Crystal  Functional  log10(kf/s⁻¹) at 200 °C, per site at unit coverages  log10(kf/s⁻¹) at 300 °C, per site at unit coverages  log10(kf/s⁻¹) at 400 °C, per site at unit coverages  300 °C reverse rate constant per site at unit coverages, log10(k/s⁻¹)
the reaction RhF6* + B* → RhF5* + BF* on Rh(111)  harmonic transition-state theory on RPBE//rev-vdW-DF2  5.1  6.4  7.3  -18.7